Simulation summary

Crystal, Symmetry, Functional, Remark, Calculated band-gap energy [eV]
HfOSe, P4/nmm, WC, -, 0.83
MnGe4Se5, I4, HSE06 hybrid DFT, not the ground state, 0.61
C14H8S2, P21/c, DFT-LDA, -, 2.63
Ti2MoC2, P-6m2, HSE06 hybrid DFT, -, 0.00